First-principles data

film of Al(001) on MoO2(010) | r²SCAN+rVV10 | metal–substrate distance: 1.00 Å
Sc(0001) on CaO(110) (rock salt structure) | r²SCAN+rVV10 | metal–substrate distance: 2.43 Å
film of Zn(0001) on LaGaO3(010) | r²SCAN+rVV10 | metal–substrate distance: 1.59 Å
film of Al(001) on PtSi(111) | r²SCAN+rVV10 | metal–substrate distance: 1.51 Å
film of Sb(0001) on LaPO4(001) | r²SCAN+rVV10 | metal–substrate distance: 2.38 Å
film of Mo(110) on SnO2(110) | r²SCAN+rVV10 | metal–substrate distance: 1.51 Å
film of Nb(110) on HfSi2(111) | r²SCAN+rVV10 | metal–substrate distance: 1.86 Å
Pd(001) on BaO-ended BaTiO3(001) (cubic perovskite structure) | r²SCAN+rVV10 (remark: the interface didn't stay intact) | metal–substrate distance: 2.31 Å
film of Cr(110) on LiF(001) | r²SCAN+rVV10 | metal–substrate distance: 2.49 Å
film of Ni(001) on CoSi(110) | r²SCAN+rVV10 | metal–substrate distance: 1.32 Å
film of Pt(111) on Li2O(111) | r²SCAN+rVV10 | metal–substrate distance: 2.44 Å
film of Ce(111) on Pb-terminated PbTiO3(100) | r²SCAN+rVV10 | metal–substrate distance: 2.58 Å
film of Zr(0001) on BiOCl(001) | r²SCAN+rVV10 | metal–substrate distance: 1.77 Å
film of Cu(111) on TiSi(001) | r²SCAN+rVV10 | metal–substrate distance: 1.81 Å
film of Pt3Sn(111) on AlN(10−10) | r²SCAN+rVV10 | metal–substrate distance: 2.20 Å
film of Cu(111) on VC(110) | r²SCAN+rVV10 | metal–substrate distance: 1.85 Å
film of NiAl(110) on Sr2TiO4(001) | r²SCAN+rVV10 | metal–substrate distance: 2.51 Å
film of Ta(110) on Pd2Si(10−11) | r²SCAN+rVV10 | metal–substrate distance: 1.85 Å
film of Rh(001) on MgO(001) | r²SCAN+rVV10 | metal–substrate distance: 2.46 Å
film of Ga(010) on AlN(11−20) | r²SCAN+rVV10 | metal–substrate distance: 1.72 Å
Ir(001) on BaO-ended BaTiO3(001) (cubic perovskite structure) | r²SCAN+rVV10 (remark: the interface didn't stay intact) | metal–substrate distance: 2.54 Å
film of Os(0001) on ZnWO4(010) | r²SCAN+rVV10 | metal–substrate distance: 2.03 Å
film of Ag(001) on rutile-type TiO2(101) | r²SCAN+rVV10 | metal–substrate distance: 2.14 Å
film of Sn(100) on InTaO4(010) | r²SCAN+rVV10 | metal–substrate distance: 2.23 Å